Simulation summary

| crystal | symmetry | method | computed electronic band gap [eV] |
|---|---|---|---|
| rubidium tellurate | I4/mmm, #139 | DFT (r2SCAN) | 1.83 |
| RbNaZn₂As₂ | P-3m1, #164 | TASK | 1.76 |